{"formula": "Cr2MoCo5", "sg": "Cmmm", "xc": "r2SCAN", "density [g/cm³]": 9.358, "mean distance to the nearest neighbour [Å]": 2.424, "lattice constant a [Å]": 7.079, "lattice constant b [Å]": 7.142, "lattice constant c [Å]": 3.472, "mean distance from Cr to its 12 nearest neighbours [Å]": 2.496}
{"formula": "In2Al2Ga2Te5Se", "sg": "Cm", "xc": "HSE06+D3", "density [g/cm³]": 4.932, "mean distance to the nearest neighbour [Å]": 2.613, "lattice constant a [Å]": 18.00, "lattice constant b [Å]": 4.106, "lattice constant c [Å]": 10.73, "β of the conventional cell [°]": 104.6}
{"formula": "orthorhombic La3Pd3PtGa4", "sg": "Imm2, no. 44", "xc": "PBEsol", "density [g/cm³]": 8.793, "mean distance to the nearest neighbour [Å]": 2.709, "lattice constant a [Å]": 4.018, "lattice constant b [Å]": 4.393, "lattice constant c [Å]": 25.89, "mean distance from Pd to its 3 nearest neighbours [Å]": 2.528}
{"formula": "trigonal Ba3SrSi8", "sg": "P-3m1, no. 164", "xc": "r2SCAN", "density [g/cm³]": 3.998, "mean distance to the nearest neighbour [Å]": 2.711, "lattice constant a [Å]": 8.072, "lattice constant c [Å]": 5.330, "mean distance from Ba to its 6 nearest neighbours [Å]": 3.288, "mean distance from Sr to its 6 nearest neighbours [Å]": 3.235}